First-principles data

Compound, Symmetry, Case, Functional, Remark, Result, experiment
monoclinic Bi2Ga2Pt4ZrHf3, No. 5, -, DD-RSH-CAM, -, calculated band gap 0.98 eV, -
orthorhombic Al3Zn4AgY2, No. 21, -, r²SCAN+rVV10, doubtful, electronic density of states near the Fermi level (within about 0.4 eV) 0.352 states/eV per atom, -
rhombohedral Al8Mn5, -, -, r²SCAN+rVV10, doubtful: it includes the strain energy of another functional's geometry, E_form -0.18 eV per atom, formation enthalpy -40.8 kcal/mol (298 K)
Pd2OCl2, I41/amd, "neutral Pd vacancy, 30-atom cell", PBEsol+SOC, "doubtful: the moment doesn't fit the electron count, so bands are partly filled on this k-mesh", total magnetic moment per cell 1.771 Bohr magnetons; largest local spin magnetic moment μ_spin 0.301 Bohr magnetons; maximum absolute m_orb over all atomic sites 0.029 Bohr magnetons, -
YPd6Zn5, -, "(010) film, about 12 Å thick ({110} on the underlying tetragonal axes), with Pt for the outermost Pd", r2SCAN meta-GGA, -, electronic density of states near the Fermi level (within about 0.2 eV) 0.382 states/eV per atom, -
Hf4ZnGaN2, P-6m2, "neutral Ga vacancy, 32-atom cell", HSE12s, -, electronic density of states near the Fermi level (within about 0.4 eV) 0.355 states/eV per atom, -
(101) tetragonal Cu2Ag surface, No. 139, 10.6-Å-thick slab, rev-vdW-DF2, -, work function φ 4.72 eV, -
orthorhombic Cu2PdSe4, No. 74, "neutral palladium vacancy, 28-atom cell, μi = μi(pure element)", PET-OMAD-S (machine-learned potential), -, energy of formation 2.06 eV, -
CsKCdPb, Ama2, "In substituting for Pb, 1 in 8", HSE06 hybrid DFT, doubtful, calculated widest gap in the density of states around EF 0.396 eV; calculated E_LUMO − E_HOMO 0.396 eV, -
stannite HgCu2SiTe4, No. 121, "indium incorporated on the copper sublattice, 1-in-8 replacement", DFT (PBEsol), doubtful, ΔE_sub 1.05 eV, -
Hf2ZrNi, P4/mmm, -, r²SCAN+SOC, -, electronic density of states near the Fermi level (within about 0.4 eV) 0.930 states/eV per atom, -
orthorhombic CoFe, No. 51, -, EV93, -, net magnetic moment μ 1.98 μB per atom, "CoFe (CuZn type, Pm-3m): saturation moment per atom 2.35 μB (0 K, ordered state)"